With PBEsol, we obtain for La2Y2LuP5 [C2/m] a computed energy gap of 0.00 eV.

With LDA, we obtain for a Cl_Se center (site 2 of 2) in orthorhombic La4SbSe3 [Pmmm] (substitution level 1/12) a mean density of states in a window of roughly ±0.4 eV centred on EF of 0.523 states/eV per atom.

Calculations on hexagonal Ba6Ge3SiSn2Zn6 [P-62m] with AM05 (remark: doubtful: it includes the strain energy of another functional's geometry) yield a heat of formation of -0.46 eV per atom.

With r2SCAN, we obtain for a Gd_Ba center in B8 BaO (substitution level 1/18) (remark: doubtful) a total spin moment ms of the cell of 7.209 Bohr magnetons and a largest on-site spin moment of 6.766 Bohr magnetons.

With r2SCAN, we obtain for a S_O center (site 2 of 4) in rhombohedral O4Sc2Zn [R3m] (substitution level 1/16) a computed max. energy gap near EF of 3.297 eV and a computed HOMO-LUMO energy gap ΔEHL of 3.297 eV.

Calculations on orthorhombic AgBa2Sb4Zn3 [C222] with r2SCAN yield a mean density of states in a window of roughly ±0.4 eV centred on EF of 0.225 states/eV per atom.

Calculations on a (110) slab of cubic K2PRb [Fm-3m] (thickness t = 14.0 Å) with r2SCAN yield a surface energy of 0.33 J/m2.

Calculations on a (110) slab of cubic F6FrMnRb [F-43m] (thickness t = 9.4 Å) with HSE06 yield a conduction band minimum below the vacuum level of 3.81 eV.